Simulation summary

PbSi2CGe2 (P3m1) by HSE06 hybrid DFT -> lowest optical phonon at the zone centre (negative if imaginary) 61.62 cm⁻¹
InGa4As3Sb2 (R3m) by DFT (PBEsol) -> lowest optical phonon at the zone centre (negative if imaginary) 33.97 cm⁻¹
HfNb₂Mo (P4/mmm, no. 123), [001]–[100] shear strain: +4.5% by PET-OMAD-S (machine-learned potential) -> lowest optical phonon at the zone centre (negative if imaginary) 101.0 cm⁻¹
Ba₂CdH₆ (Fm-3m, no. 225), in the Ba₂MgH₆ lattice by DFT (PBEsol) -> lowest optical phonon at the zone centre (negative if imaginary) 104.1 cm⁻¹, mean electronic relative permittivity 6.237, long-wavelength refractive index (mean over directions) 2.497, birefringence (extraordinary less ordinary index) 0.000